Simulation summary

With PW91, we obtain for Pb2ZrTiO6 in R3m a heat of formation of -2.48 eV/atom.
Calculations on Ba2Hg3As2O2 in I4/mmm with r²SCAN (remark: doubtful: it includes the strain energy of another functional's geometry) yield a heat of formation of -1.05 eV/atom.
Calculations on HgZnSe2 in P3m1 (+1.2% [1-100] uniaxial strain) with PW91 yield a total energy per atom referenced to zero strain of 0.395 meV per atom and a uniaxial stress (+ tensile, − compressive) of 0.445 GPa.
With PBEsol, we obtain for La5Sn3 in P6_3/mcm ((10-10)-plane biaxial strain: +1%) a mean atomic volume of 33.2 Å³ per atom.